{"formula": "orthorhombic TiRuIr2O8", "sg": "Pmmm, #47", "case": "-1% (001) biaxial strain", "xc": "DFT-PBE", "lattice constant a [Å]": 3.087, "lattice constant b [Å]": 6.383, "lattice constant c [Å]": 6.483, "density [g/cm³]": 8.598, "mean distance to the nearest neighbour [Å]": 1.966, "shortest distance from Ru to its first shell of neighbours [Å]": 1.936}
{"formula": "hexagonal ordered Ta0.5Nb0.5C", "sg": "P-6m2, #187", "case": "+1% [11-20] uniaxial strain", "xc": "DFT (LDA)", "theoretical band gap [eV]": 0.00}
{"formula": "rutile SnO2", "case": "shear strain of +1.5% between the [100] and [001] directions", "xc": "PBE+D3(BJ)", "energy relative to the unstrained cell [meV/atom]": 0.689, "shear stress [GPa]": 1.145}
{"formula": "γ-Co2SiO4", "case": "+3% biaxial strain in (001), no Poisson relaxation", "xc": "DFT-PBE", "remark": "doubtful: the average over energy may be far from the value at the Fermi level itself, and can even change the other way", "density of states within about 0.4 eV of the Fermi level [states/eV per atom]": 0.617}
{"formula": "monoclinic ordered Si0.5Ge0.5", "sg": "P21/m, #11", "case": "+2% biaxial strain in (001), no Poisson relaxation", "xc": "DFT-r2SCAN", "lowest optical phonon at the zone centre (negative if imaginary) [cm⁻¹]": 91.48}
{"formula": "monoclinic CsAuBr2Cl", "sg": "Cm, #8", "case": "-1% (100) biaxial strain", "xc": "DFT-PBEsol", "lattice constant a [Å]": 10.73, "lattice constant b [Å]": 10.63, "lattice constant c [Å]": 7.622, "density [g/cm³]": 5.531, "mean distance to the nearest neighbour [Å]": 2.681, "shortest distance from Cs to its first shell of neighbours [Å]": 3.728}
{"formula": "hexagonal NaRu3Si2", "sg": "P6/mmm, #191", "xc": "DFT-PBEsol", "volume [Å³/atom]": 15.8}
{"formula": "monoclinic Ta3NbTi2C6", "sg": "Pm, #6", "xc": "SevenNet-l3i5 (machine-learned potential)", "bulk modulus [GPa]": 295}
{"formula": "Ga2PAs", "sg": "P-4m2", "case": "on the lattice of In2PAs", "xc": "DFT-PBEsol", "remark": "doubtful", "shear modulus (Hill average) [GPa]": 31.97, "Young's modulus (Hill average) [GPa]": 66.92, "elastic constant C11 [GPa]": 69.77, "elastic constant C12 [GPa]": -2.38, "elastic constant C13 [GPa]": 6.38, "elastic constant C33 [GPa]": 61.07}
{"formula": "cubic V3Ru", "sg": "Fm-3m, #225", "xc": "SevenNet-0 (machine-learned potential)", "lowest optical phonon at the zone centre (negative if imaginary) [cm⁻¹]": 81.83}
{"formula": "AlTiO3", "sg": "P3m1", "case": "at 4.5 GPa", "xc": "DFT-r2SCAN", "lattice constant a [Å]": 3.006, "lattice constant c [Å]": 6.552, "density [g/cm³]": 3.979, "mean distance to the nearest neighbour [Å]": 1.847, "mean distance from the Ti site to its 6 nearest neighbours [Å]": 2.054}
{"formula": "calcite-type VBO3", "case": "-2.4% (0001) biaxial strain", "xc": "PET-OMat-S (machine-learned potential)", "energy relative to the unstrained cell [meV/atom]": 12.58, "mean in-plane stress, positive in tension [GPa]": -9.441}